Calculated properties

The point defect Pt_Au in Nb₂Ru₂Au (P4/mbm, tetragonal) (site fraction 1/6) was studied in r2SCAN+rVV10, where its ΔE_sub equals -0.56 eV.